{"compound": "Al5Mg2", "space_group": "I4/mmm, #139", "method": "MEAM (force field)", "cell volume per atom [Å³ per atom]": 18.3}
{"compound": "VAlLiO4", "space_group": "Imma, #74", "method": "PBE+U", "net magnetization [Bohr magnetons per atom]": 0.00}
{"compound": "HfSn3S8", "space_group": "P2/m", "system": "+0.5% biaxial strain in the (001) plane", "method": "PET-OMAD-S+D3(BJ) (machine-learned potential)", "cell volume per atom [Å³ per atom]": 21.1}
{"compound": "Mn3SO6", "space_group": "R3, #146", "method": "MACE-MPA-0 (machine-learned potential)", "cell volume per atom [Å³ per atom]": 10.6}